1. 4H-SiC in P6₃mc, ruthenium substitutional on silicon (Ru_Si), global-minimum configuration found for each charge state: HSE06 hybrid DFT (remark: not checked against measurements) defect level E(+1/0) − Ev, hydrostatic strain with ΔV/V₀ = -1.5% 0.718 eV, defect level E(+1/0) − Ev, hydrostatic strain with ΔV/V₀ = +1.5% 0.686 eV, CTL (+1/0) referenced to the valence band edge, -2% in-plane biaxial strain on (001) 0.656 eV, CTL (+1/0) referenced to the valence band edge, +2% in-plane biaxial strain on (001) 0.584 eV, (+1/0) charge transition level above the VBM at -1% strain under uniaxial stress along [100], most favorable defect orientation 0.650 eV, (+1/0) charge transition level above the VBM at +1% strain under uniaxial stress along [100], most favorable defect orientation 0.665 eV
2. monoclinic ZrO₂ in P2₁/c, silicon substitutional on zirconium (Si_Zr), global-minimum configuration found for each charge state: HSE06 hybrid DFT (remark: the supercell may bias an open shell's anisotropy; not checked against measurements) defect level E(0/-1) − Ev, hydrostatic strain with ΔV/V₀ = -1.5% 4.814 eV, defect level E(0/-1) − Ev, hydrostatic strain with ΔV/V₀ = +1.5% 4.764 eV, CTL (0/-1) referenced to the valence band edge, -2% in-plane biaxial strain on (001) 5.225 eV, CTL (0/-1) referenced to the valence band edge, +2% in-plane biaxial strain on (001) 4.526 eV, ε(0/-1) − E_VBM under [100] uniaxial stress at -1% strain 4.870 eV, ε(0/-1) − E_VBM under [100] uniaxial stress at +1% strain 4.686 eV